HISS run on ZnPbSb2 [I-42d, No. 122] finished: calculated bandgap = 0.00 eV
GGA-PBEsol run on NaLiRaSnSe4 [I-4, No. 82] finished: static dielectric constant = 10.8
HSE06 hybrid DFT run on Cd4Zn3S6Se [R3m, No. 160], 2 GPa finished: calculated lowest direct band-gap energy E_dir = 1.787 eV
GGA-PBEsol run on MgY3O [Pm-3m, No. 221] (remark: without LO-TO splitting) finished: highest phonon wavenumber at q = 0 (without LO–TO splitting) = 372 1/cm
HSE06 hybrid DFT run on Mg2Y3Sc [P4/mmm, No. 123] finished: volume per atom = 28.5 Å³ per atom
HSE06 hybrid DFT run on Ti4N3 [Cmmm, No. 65] finished: formation energy per atom = -1.69 eV per atom
r2SCAN meta-GGA run on Cs2ZnF5 [P4/mmm, No. 123] finished: calculated bandgap = 0.00 eV
GGA-PBEsol run on V2Al3 [C2/m, No. 12] finished: frequency of the lowest Γ-point optical mode (negative values denote imaginary frequencies) = 191.0 1/cm
HSE06 hybrid DFT run on TiCrSi4C6 [Pmm2] finished: volume per atom = 10.9 Å³ per atom
r2SCAN+SOC run on Ga4PN2Sb [P-4m2, No. 115] finished: density of states within about 0.2 eV of the Fermi energy = 0.237 states/eV per atom
AM05 run on CdGeN2 [R-3m] finished: volume per atom = 16.2 Å³ per atom
PET-OMAD-S+D3(BJ) (machine-learned potential) run on ZrPt2S2Se4 [Cm, No. 8] finished: frequency of the lowest Γ-point optical mode (negative values denote imaginary frequencies) = 43.04 1/cm
DFT-LDA run on NiAs-type TiSe [P63/mmc, No. 194], (11-20) plane strained biaxially by -1% finished: frequency of the lowest Γ-point optical mode (negative values denote imaginary frequencies) = 182.7 1/cm
GFN1-xTB (tight binding) run on Ti4ZrV3C4 [R3m] (remark: doubtful: it relaxed to a cell whose proportions differ from the given one's by over 8%) finished: volume per atom = 11.7 Å³ per atom
HSE06 hybrid DFT run on Ta2FeCoPt4 [Cmmm, No. 65] finished: calculated bandgap = 0.00 eV
PBEsol+DMFT run on delafossite PdCoO2, +2.4% [11-20]/[0001] shear strain finished: long-time d-shell moment in the paramagnet (maximum over sites) = 0.064 μB, largest instantaneous d-electron local moment = 1.033 μB, quasiparticle mass enhancement = 1.222